DFT results

| compound | symmetry | case | theory | remark | result |
|---|---|---|---|---|---|
| La₅YC₃Se₃ | Cm | - | vdW-DF3-opt1 | doubtful: the cell and its end members may not have kept one structure | ΔH_mix relative to Y₂CSe (R3̄m) and La₂CSe (R3̄m) 14.54 meV per atom |
| YSc₃Al₂N₆ | P3̄m1 | neutral vacancy on the Y sublattice, 48-atom cell, from the pure elements | r2SCAN | - | formation energy 7.64 eV |
| Hf8Si | I4/mmm | Zr substituting for Hf (next to 10 Hf and 2 Si), 1 in 24 | r²SCAN+SOC | - | electronic DOS in a window of about ±0.4 eV centered on the Fermi energy 0.952 states/eV per atom |
| ScRhGaAl4 | P4/mmm | In substituting for Al, 1 in 16 | HSE06 | - | substitution energy 0.71 eV |
| CsCl-type CaHg | Pm-3m | (110) surface, 13.1 Å film | PBEsol | - | vacuum work function 3.27 eV |
| ScPt2In | P4/mmm | - | SCAN+rVV10 | doubtful: it includes the strain energy of another functional's geometry | formation enthalpy -1.05 eV/atom |
| Ba₃Al₂Ge₄ | C2/m | - | PBEsol | - | frequency of the lowest Γ-point optical mode (negative values denote imaginary frequencies) 55.49 cm^-1 |
| CsRbPdSe₂ | Imm2 | (1 0 0) surface, 11.5 Å film | PET-OMat-S+D3(BJ) (machine-learned potential) | - | surface energy per unit area 0.75 J/m2 |
| VSCl | C2/m | ultrathin sheet, 2 layers | LDA | - | net spin moment 0.54 Bohr magnetons per atom |
| Rb₂CuVS₄ | Fddd | (0 1 0) surface, 13.2 Å film | HSE12s | - | calculated lowest direct band-gap energy E_dir 2.112 eV |
| Rh₅PdSe₈ | I4̄m2 | neutral vacancy on the Rh sublattice (4-fold site), 28-atom cell, from the pure elements | PET-OMAD-S (machine-learned potential) | - | formation energy 0.62 eV |
| Zr₅C₄N | C2/m | Si substituting for C (site 2 of 2), 1 in 12 | MACE-MPA-0 (machine-learned potential) | - | substitution energy 2.77 eV |
| LuScS₂Br₂ | - | Te substituting for Br (next to 2 Lu) in a sheet, 1 in 12 | PBEsol | - | substitution energy 3.00 eV |
| Au₄Al | I4/m | (1 0 1) surface, 11.6 Å film | SCAN+rVV10 | - | vacuum work function 5.10 eV |
| SrAg₂Zn | R3m | neutral H interstitial defect, 32-atom cell | r²SCAN+D3(BJ) | - | electronic DOS in a window of about ±0.4 eV centered on the Fermi energy 0.394 states/eV per atom |
| Ti₃Cu₂Al₄ | C2/m | (0 1 0) surface, 8.5 Å film | r²SCAN+rVV10 | - | surface energy per unit area 2.03 J/m2 |